According to HISS, the H interstitial near the SiO₂/4H-SiC(11̄00) interface (5.6 Å into the 4H-SiC from interface 2, bonded to 1 C at charge +1, bonded to 4 Si at charge -1) (remark: one site in one model; the same calculation in HSE06 missed its lab check) has a transition level above valence band of 4H-SiC (+1/-1) of 2.12 eV.